First-principles data

We ran LAK on Sr2ZrSnO6 (P4/mcc) and found that its CBM effective mass is 0.45 m0.
When wurtzite AlN (P63mc) (+1.2% shear strain between [0001] and [11-20]) is calculated with PW91, the CBM effective mass is 0.30 m0.
We ran GLLB-SC on Li2ZnSnSe4 (I-4) (+2% biaxial strain in the (001) plane) and found that its CBM effective mass is 0.32 m0.
When In2SeS (Pmn21) (-0.8% biaxial strain in the (001) plane) is calculated with DFT (r2SCAN), the CBM effective mass is 0.31 m0.